Q: What does LDA give for a (101) slab of Sr$_{2}$Sb$_{2}$Te (about 12 Å thick (on the ordered crystal's own axes), with Bi for the outermost Sb)?
A: The electron affinity is 2.75 eV.

Task: estimate the HSE06 result for cubic CoAsTe (0 0 1) [P2$_{1}$3] (14.8 Å film).
Answer: electron affinity 4.37 eV

Q: What does HISS give for an isolated sheet of ordered ScSBr$_{0.5}$I$_{0.5}$ (remark: doubtful)?
A: The electron affinity is 3.97 eV.

Q: What does HSE12s give for monoclinic Ge$_{2}$Si (1 0 0) [P2/m] (10.3 Å film, hydrogen-capped)?
A: The electron affinity is 3.19 eV.

Q: What does r2SCAN give for the (010) surface of Cu2SiSe3 [Cc] (11.6 Å film)?
A: The electron affinity is 4.80 eV.

Q: What does r2SCAN give for orthorhombic BaMgH$_{4}$ (1 1 0) [Cmcm] (3.9 Å film)?
A: The electron affinity is 1.36 eV.

Task: estimate the BLYP result for cubic IrAsTe (0 0 1) [P2$_{1}$3] (9.2 Å film).
Answer: electron affinity 4.31 eV

Q: What does PBEsol give for the (010) surface of RbGaP [C2/m] (4.0 Å film)?
A: The electron affinity is 1.61 eV.

Task: estimate the r²SCAN+rVV10 result for monoclinic MgMnF$_{4}$ (0 1 0) [C2/c] (10.8 Å film).
Answer: electron affinity 2.90 eV

Task: estimate the PBEsol result for monoclinic KTlO (0 1 0) [C2/m] (5.4 Å film).
Answer: electron affinity 2.49 eV

Q: What does LDA give for tetragonal NaLaTiO$_{4}$ (1 0 0) [P4/nmm] (9.4 Å film)?
A: The electron affinity is 2.60 eV.

Q: What does sX-LDA give for rhombohedral ordered In$_{0.2}$Al$_{0.8}$P$_{0.6}$Sb$_{0.4}$ (11$\bar{2}$0) [R3m] (8.2 Å film)?
A: The electron affinity is 4.25 eV.

Q: What does PBEsol give for the (001) surface of Ba2GeO4 [I4/mmm] (12.9 Å film)?
A: The electron affinity is 0.94 eV.

Task: estimate the LDA result for the (1 0 0) surface plane of tetragonal thallium metaperiodate (TlIO$_{4}$) [I4$_{1}$/a] (8.8 Å film).
Answer: electron affinity 4.72 eV

Q: What does HSE06 give for cubic NaCaP (1 1 0) [F$\bar{4}$3m] (14.2 Å film)?
A: The electron affinity is 2.26 eV.

Q: What does r2SCAN give for the (11-20) surface of Na3SmBr6 [R-3] (3.7 Å film)?
A: The electron affinity is 5.91 eV.

Task: estimate the TASK result for an isolated sheet of rhombohedral AcFBrI [R3m] (2 layers) (remark: doubtful).
Answer: electron affinity 1.78 eV

Task: estimate the SCAN result for the (001) surface of SrHN [Cmcm] (13.6 Å film).
Answer: electron affinity 1.19 eV

Q: What does r2SCAN give for an isolated sheet of Te$_{2}$SeO$_{7}$?
A: The electron affinity is 4.77 eV.

Task: estimate the r2SCAN result for trigonal ScAgTe$_{2}$ (10$\bar{1}$0) [P$\bar{3}$m1] (10.8 Å film).
Answer: electron affinity 4.58 eV

Task: estimate the LDA+U result for an isolated sheet of monoclinic CoTeI [C2/m] (2 layers).
Answer: electron affinity 4.44 eV

Task: estimate the HSE06 result for rhombohedral ordered In$_{0.8}$Al$_{0.2}$As$_{0.6}$Sb$_{0.4}$ (11$\bar{2}$0) [R3m] (6.5 Å film).
Answer: electron affinity 4.37 eV

Q: What does r2SCAN give for the (100) surface of Pb4SnSSe4 [I4/m] (14.3 Å film)?
A: The electron affinity is 3.93 eV.

Task: estimate the optPBE-vdW result for orthorhombic BaNiGe (0 0 1) [Cmce] (3.9 Å film).
Answer: electron affinity 3.93 eV

Q: What does PBEsol give for the (001) surface of ZnO2 [Pa-3] (7.3 Å film)?
A: The electron affinity is 3.42 eV.

Task: estimate the optB88-vdW result for rhombohedral TlAsTe$_{2}$ (11$\bar{2}$0) [R3m] (8.3 Å film).
Answer: electron affinity 3.76 eV

Task: estimate the PBEsol result for the (10-10) surface of NaICl2 [P63/mmc] (3.8 Å film).
Answer: electron affinity 3.98 eV

Q: What does PBEsol give for a Se-for-Te substitution (SeTe) in a sheet of ZrTeHI (1 in 9) (remark: doubtful)?
A: The electron affinity is 2.72 eV.

Task: estimate the LDA result for orthorhombic ordered Si$_{0.5}$Ge$_{0.25}$Sn$_{0.25}$ (1 0 0) [Ama2] (6.0 Å film, hydrogen-capped).
Answer: electron affinity 3.34 eV

Q: What does HSE06 give for the (100) surface of Ba2MgBi2 [Cmc21] (9.9 Å film)?
A: The electron affinity is 2.86 eV.

Task: estimate the LDA result for trigonal HgSnSe (11$\bar{2}$0) [P3m1] (10.3 Å film).
Answer: electron affinity 3.94 eV

Task: estimate the LDA result for an isolated sheet of ordered HfS$_{1.6}$Se$_{0.4}$.
Answer: electron affinity 5.28 eV